## SiO2(101) (α-cristobalite, 4.9 single silanols/nm²), band of the bend of OH bonded to Si (mixed with the Si-O stretch of OH bonded to Si; motion of the slab's own bonds; the higher in wavenumber of 2 such; one mode per cell) at the reacting site before the step O-SiMe3* + AlMe2(OiPr) → O-AlMe(OiPr)* + SiMe4 (earlier: SiMe3(NMe2) binds at O-H and loses NMe2 as HNMe2), 1.6 nm² supercell
r2SCAN+rVV10 results
share of the named motion in the band: 49 %